DFT results

gaseous NiH (name: nickel monohydride) was studied in binary-encounter-Bethe (BEB) theory on Hartree-Fock orbitals with an ωB97M-V threshold (remark: not checked against measurements; Hartree-Fock's electronic state may differ from DFT's), where its peak electron-impact TICS equals 3.80 Å² and its E(σ_max) for electron-impact ionization equals 65 eV.
Td-tantalum iridium tetratelluride (r2SCAN-relaxed structure, a < b < c) was studied in r²SCAN with spin–orbit coupling (remark: without dispersion, so weakly bound layers or chains may lie too far apart; its Fermi surface is small, so slight doping could change this greatly), where its resistivity–mean free path product for transport along a, constant-λ approximation equals 117 ×10⁻¹⁶ Ω m², its ρ₀λ product along b (constant mean free path approximation) equals 2500 ×10⁻¹⁶ Ω m², its resistivity–mean free path product for transport along c, constant-λ approximation equals 992 ×10⁻¹⁶ Ω m² and its ρ×λ figure of merit (constant mean free path, from the isotropic average of the conductivity tensor) equals 300 ×10⁻¹⁶ Ω m².
Within DFT (r2SCAN), C at the coincidence interface of Rh(111) with Ti(0001) (most stable interstitial site, one solute atom per 1.00 nm², matched at 16:13 surface cells, rotated by 13.9°, Ti strained by 1.6% and 1.6%) (remark: not checked against measurements; an idealized interface, with no sites tried inside the Ti; a lower structure may exist) is found to have a solute trapping energy relative to an interstitial site in bulk Rh, negative if trapped of -0.62 eV.
Within r²SCAN+rVV10, 1,3-diisopropylimidazol-2-ylidene adsorbed on methyl-functionalized amorphous SiO2 (model of SiOCH) with 2.8 Si-CH3/nm² and 1.4 OH/nm² (1.45 nm² supercell) (remark: one patch of a glass that a learned potential made; the slab may have a lower form) is found to have a Δμ per cell on adsorption (positive for positive end outward) of 1.02 e Å, a ΔZPE for adsorption of 0.08 eV and an entropy of adsorption in the harmonic approximation at 250 °C and 1 bar of -202 J/(mol K).
The Vac_Zn-Vac_Zn associate in InGaZnO4 (indium gallium zinc oxide) in P2/m, no. 10 (Ga and Zn ordered in rows, charge -1, spin 1/2, about C1 symmetry, nucleus: O with 1 O at 1.31 Å and 1 In at 2.27 Å, part of the defect and with the most spin) was studied in hybrid DFT (HSE06), where its ¹⁷O principal hyperfine coupling constant (smallest in magnitude) equals 40.4 MHz, its ¹⁷O principal hyperfine coupling constant (middle by magnitude) equals 44.7 MHz, its ¹⁷O HFC principal value Aii (greatest in magnitude) equals -221 MHz and its core-polarization contribution to the ¹⁷O isotropic hyperfine coupling constant equals 72.7 MHz.
Within DFT (r2SCAN), L10 TiAl(111) with a flat, clean surface (surface cell area 111 Å²) is found to have a top interlayer relaxation Δd12 (negative = contraction) of -0.4 %.
Within RPBE//rev-vdW-DF2, dissociation of cyclo[CH(SiH)CHCHCHCH]* into cyclo[CH(Si)CHCHCHCH]* and H* on Si-terminated C54-TiSi2(111) is found to have a forward activation barrier from the adsorbed reactant of 0.52 eV.
Within DFT-PBEsol, Sr-site-substituted SrTiO3 in the perovskite structure (3 Ba per 4 f.u.) (lowest arrangement found, (001) film at +2% biaxial strain, space group Pmm2) (remark: not checked against measurements; for one orientation of the dopants) is found to have a softest optical mode frequency at Γ (20 atoms per cell, LO-TO splitting not included) of 76 cm⁻¹ and a highest zone-centre optical phonon frequency in the 20-atom cell without LO-TO splitting of 778 cm⁻¹.
The reaction [C2H4O]H* + MoO2Cl2 → [C2H4O]MoO2Cl* + HCl at a full inhibitor layer of ethanol (bound by EtOH → C2H5O* + ½ H2; 4.2 per nm²), less one molecule per cell, on clean (111) surface of platinum (1.67 nm² supercell) was studied in r²SCAN+rVV10 (remark: an unconfirmed saddle), where its Bader partial charge on the reacting O atom in the transition-state structure equals -1.12 e, its Bader partial charge on the reacting H atom in the transition-state structure equals 0.50 e, its Bader partial charge on the reacting Mo atom in the transition-state structure equals 2.58 e and its Bader partial charge on the reacting Cl atom in the transition-state structure equals -0.56 e.
A Br atom (bonded to Hf; accepting an H bond from O; one of 3 alike) of intact adsorbed HfBr4 on HfO2 (amorphous, 6.7 surface OH per nm²) (at a coverage of 0.84/nm²) was studied in PBEsol ΔSCF on r²SCAN+rVV10 geometries (remark: not checked against measurements; one small patch, and a learned potential made the glass), where its Br 3d5/2 core-level shift (CLS) from the line of Br bound to Hf in gas-phase HfBr4 equals -2.95 eV.
Within hybrid DFT (HSE06), C on Se's site in free-standing monolayer WSe2 (2H) under 4% biaxial tension (remark: such sites, shapes and spins missed their lab check) is found to have a net spin polarization N_↑ − N_↓ in the 0 charge state of 0.0 μ_B, a nearest-neighbour C–W distance in charge state 0 of 2.05 Å, a Bader net charge on carbon in charge state 0 of -1.09 e, a net spin polarization N_↑ − N_↓ in the -1 charge state of 1 μ_B, a nearest-neighbour C–W distance in charge state -1 of 2.05 Å and a Bader net charge on carbon in charge state -1 of -1.16 e.
Within HSE06 at r²SCAN's lattice, the Ge_Si-Si_i associate in diamond cubic elemental silicon (charge 0, Cs symmetry, atom: the defect's Si, with 4 Si and 1 Ge as neighbours) is found to have a highest single-atom vibrational wavenumber in a 64-site cell with one k-point and all other atoms frozen of 381 cm⁻¹.
Within DD-PBE0, the N dopant at the O site of amorphous Ga-Zn-O with cation ratio Ga:Zn = 5:1 (O site originally coordinated by three Ga atoms at 1.82, 1.84 and 1.95 Å) (remark: a learned potential made the glass; not checked against measurements, and a related check on crystals missed; a single hole may be bound too weakly; one site in one model; may include the glass's own relaxation) is found to have a (0/-) CTL below the CBM of 1.72 eV and a (0/-) CTL above the VBM of 2.93 eV.
MoOF2(ads) on Mo(111) was studied in rev-vdW-DF2, where its d_min(Mo_ads-Mo_surf) equals 2.52 Å, its nearest-neighbour F_ads–Mo_surf distance equals 2.05 Å, its nearest-neighbour O_ads–Mo_surf distance equals 2.05 Å, its maximum Mo-F bond length within the adsorbate equals 2.19 Å and its r(Mo–O) within the adsorbate equals 1.97 Å.
the reaction CH3C* → CH2C* + H* on Si-terminated IrSi(011) (axes b < a < c) was studied in optB88-vdW//rev-vdW-DF2 (remark: not checked against measurements), where its energy change of the surface reaction, each species adsorbed on its own equals 0.09 eV.
Within r²SCAN+rVV10, the band of the bend of CH bonded to two C (the 3rd highest in wavenumber of 8 such; 2 modes per cell) at the reacting site after the step aniline → NHPh* + H* (aniline dissociates at a bond to H) on pristine Cu(111) slab (cell area 0.9 nm²) (remark: such values missed their lab check in r2SCAN+rVV10; the product may have lower forms) is found to have a ν̃_harm of the band's lowest-wavenumber component of 1170 cm⁻¹ and a ν̃_harm of the band's highest-wavenumber component of 1177 cm⁻¹.
Within DFT (r2SCAN), an O atom (bonded to 1 In and 2 Zn; 3.36 Å from the defect) at an O vacancy holding one H (charge +1; as H on metal; the missing O was bonded to 3 In; nearest metals In at 2.1 Å, In at 2.2 Å, In at 2.9 Å, In at 3.5 Å and Zn at 3.6 Å) in amorphous oxide of In and Zn in the atomic ratio 1:5 (remark: such values missed their lab check; a learned potential made the glass) is found to have an electric quadrupole coupling constant C_Q of the O-17 nucleus of 3.23 MHz and an electric-field-gradient (EFG) asymmetry η of 0.49.
Within scalar-relativistic MP2, an isolated pair of neutral Rb and Ag atoms (lowest electronic state found, head-on collision, by centre-of-mass energy) (remark: not checked against measurements) is found to have a r_min(E = 1 eV) of 2.116 Å, a r_min(E = 3 eV) of 1.952 Å, a r_min(E = 10 eV) of 1.695 Å, a r_min(E = 30 eV) of 1.436 Å, a r_min(E = 100 eV) of 1.152 Å and a r_min(E = 300 eV) of 0.915 Å.
Within r²SCAN molecular dynamics, one impact of a neutral 14 eV Ar atom on (0001) plane of graphite (θi = 45° from the normal, impact parameters b1 = 1.90 Å and b2 = 1.47 Å (both top-layer C), Ts = 0 K, depth = 0 at the topmost host atom, negative above) (remark: one trajectory, not a mean) is found to have a kinetic energy of the target slab 1.3 fs into the simulation of 0.00 eV, a kinetic energy of the target slab 9.2 fs into the simulation of 0.00 eV, a kinetic energy of the target slab 17.2 fs into the simulation of 0.03 eV, a kinetic energy of the target slab 25.5 fs into the simulation of 0.27 eV, a kinetic energy of the target slab 34.8 fs into the simulation of 1.26 eV and a kinetic energy of the target slab 39.1 fs into the simulation of 2.02 eV.
Within optB88-vdW//rev-vdW-DF2, CH3OH adspecies on the Al termination of RuAl(100) (remark: the same calculation in rev-vdW-DF2 missed its lab check) is found to have an E_ads (negative if bound) of -0.80 eV and a formation energy w.r.t. CH4(g) + H2O(g) + H2(g) of 0.36 eV.
Within r²SCAN+rVV10, wurtzite AlN with In on 8.33% of the cation sites ((0001) film at -3% biaxial strain, one quasi-random Al44In4N48 cell, lowest unconstrained path found for polarization reversal in 48 formula units) is found to have a transition-state cell volume normalized per cation site of 21.02 Å^3, a c/a ratio at the transition state of 1.721 and a theoretical energy gap (at the transition state) of 3.98 eV.
an unsupported (101) nanosheet comprising 5 cationic layers of t-Hf0.5Zr0.5O2 (P42/nmc) (alternating Hf/Zr planes, 2 Cl substituting for each of 1 O per 45 Å² per side, indexed to a 3.6 × 3.6 × 5.2 Å cell) was studied in r²SCAN+rVV10 (remark: not checked against measurements; the k-mesh can miss a band edge), where its electron affinity measured from the bulk EC to the mean of the two surface vacuum levels equals 3.91 eV.
the reaction Rh(Me-amd)* → Rh* + Me-amd* on Si-terminated MnP-type RhSi(011) (axes b < a < c) (Me-amd: N,N'-dimethylacetamidinate) was studied in r²SCAN+rVV10//rev-vdW-DF2 (remark: this method puts whole depositions too far uphill), where its energy change of the surface reaction, each species adsorbed on its own equals 0.35 eV.
Within r²SCAN ΔSCF on HSE06 geometries, an O atom (bonded to 1 Ga at 1.89 Å, 2 Zn at 2.03 to 2.14 Å and 1 In at 2.10 Å; 2.7 Å into the amorphous InGaZnO4 from the interface) in a stack of amorphous InGaZnO4 with an amorphous SiO2 overlayer (remark: atoms' shifts narrowly missed their lab check; one small model of the interface) is found to have an O 1s binding energy shift relative to the average inside the amorphous InGaZnO4 of 0.92 eV.